## monoclinic ordered Si0.5Ge0.5O2 (P21)
HSE06@PBE results
calculated band gap: 6.38 eV